{"compound": "Rb2TeCl6(100) (Fm-3m) covered by HfN(100) (Fm-3m)", "method": "r²SCAN+rVV10", "remark": "this method failed a lab check: work of separation", "work of separation [J/m²]": 0.505}
{"compound": "Ba2ZnN2(001) (I4/mmm) on a Cu2CdGeSe4(001) (I-42m) substrate", "method": "r²SCAN+rVV10 with HSE06 band edges", "barrier height for holes going from Ba2ZnN2 to Cu2CdGeSe4 [eV]": 0.784, "barrier height for electrons going from Cu2CdGeSe4 to Ba2ZnN2 [eV]": 1.14}
{"compound": "LaRh2(111) (Fd-3m) contact to Li2O(111) (Fm-3m)", "method": "r²SCAN+rVV10 with HSE06 band edges", "remark": "this method failed a lab check: a barrier's change between two metals on one substrate", "Schottky barrier Φn [eV]": 1.73, "Schottky barrier Φp [eV]": 4.94}
{"compound": "LaB6(111) (Pm-3m) covered by Sn(101) (I4_1/amd)", "method": "r²SCAN+rVV10", "work of separation [J/m²]": 0.981, "shortest nearest-neighbor distance across the interface [Å]": 2.41, "contact potential difference [eV]": 0.167}
{"compound": "Ni(111) (Fm-3m) covered by Ta2Ni(110) (I4/mcm)", "method": "r²SCAN+rVV10", "work of separation [J/m²]": 5.62, "shortest nearest-neighbor distance across the interface [Å]": 2.48, "contact potential difference [eV]": -0.980}
{"compound": "HfN(100) (Fm-3m) covered by ZrC(100) (Fm-3m)", "method": "r²SCAN+rVV10", "work of separation [J/m²]": 4.39, "shortest nearest-neighbor distance across the interface [Å]": 2.22, "contact potential difference [eV]": 1.65}
{"compound": "Cu2CdGeTe4(110) (I-42m) covered by SmRh(110) (Pm-3m)", "method": "r²SCAN+rVV10", "remark": "this method failed a lab check: work of separation", "work of separation [J/m²]": 1.90}
{"compound": "4H-SiC with an a-Ta0.7La0.3O2.2 overlayer", "method": "r²SCAN with hybrid band edges", "remark": "a learned potential made the glass", "barrier height for holes going from 4H-SiC to Ta0.7La0.3O2.2 [eV]": 2.09}
{"compound": "Pmc21 AlInN2(100) [wurtzite (11-20)] on F-43m InP(110)", "method": "r²SCAN+rVV10 with HSE06 band edges", "barrier height for holes going from AlInN2 to InP [eV]": -1.20, "barrier height for electrons going from InP to AlInN2 [eV]": -0.0650}
{"compound": "Cd0.75Zn0.25Se/Hg0.375Cd0.1875Mg0.4375S0.6875Se0.3125 heterostructure (substrate: InP(001))", "method": "HSE06 + spin-orbit coupling", "barrier height for electrons going from Cd0.75Zn0.25Se to Hg0.375Cd0.1875Mg0.4375S0.6875Se0.3125 [eV]": -0.0704, "barrier height for holes going from Cd0.75Zn0.25Se to Hg0.375Cd0.1875Mg0.4375S0.6875Se0.3125 [eV]": 0.388, "calculated band gap of Cd0.75Zn0.25Se [eV]": 1.51, "calculated band gap of Hg0.375Cd0.1875Mg0.4375S0.6875Se0.3125 [eV]": 1.82}
{"compound": "MgSiN2(010) (Pna2_1) on a Ga2O3(01-12) (R-3c) substrate", "method": "r²SCAN+rVV10 with HSE06 band edges", "barrier height for holes going from MgSiN2 to Ga2O3 [eV]": 0.895, "barrier height for electrons going from Ga2O3 to MgSiN2 [eV]": 1.85}
{"compound": "RbSmO2(10-14) (R-3m) covered by MgCu2(110) (Fd-3m)", "method": "r²SCAN+rVV10", "shortest nearest-neighbor distance across the interface [Å]": 1.96, "dipole-induced potential shift at the interface [eV]": 3.24}
{"compound": "ZnAl2Te4(001) (I-4) covered by PbZrO3(001) (Pbam), fit 2", "method": "r²SCAN+rVV10", "work of separation [J/m²]": 1.34, "shortest nearest-neighbor distance across the interface [Å]": 1.78, "dipole-induced potential shift at the interface [eV]": -2.30}
{"compound": "Ti3Nb/a-ZrO2 interface", "method": "r2SCAN", "remark": "a learned potential made the glass; this method failed a lab check: effective work function on HfO₂", "metal gate effective work function [eV]": 3.79}
{"compound": "SrSiO3(10-1) (C2/c) covered by PtCoO2(0001) (R-3m)", "method": "r²SCAN+rVV10", "shortest nearest-neighbor distance across the interface [Å]": 1.96, "dipole-induced potential shift at the interface [eV]": 1.30}
{"compound": "CaO(100) (Fm-3m) covered by PdSi(101) (Pnma)", "method": "r²SCAN+rVV10", "remark": "this method failed a lab check: work of separation", "work of separation [J/m²]": 0.973}